Simulation summary

alpha-lithium aluminum oxide (R-3m, No. 166), [0001] axis strained by -1.5%, remaining dimensions unchanged by DFT (r2SCAN) -> εs 11
wurtzite CdS (P63mc), -1% biaxial strain in the (0001) plane by DFT-PBEsol (remark: doubtful) -> εs 9 [experiment: unstrained CdS (P63mc): static permittivity 9.02 (single crystal, 300 K, component for shear acoustic mode)]